1. tetragonal Ru2NiSn [P4/mmm, tetragonal]: DFT-PBEsol K0 234 GPa
2. monoclinic LiNaBi2Te4 [P2/m, monoclinic]: PET-MAD-S 1.6 (machine-learned potential) K0 29 GPa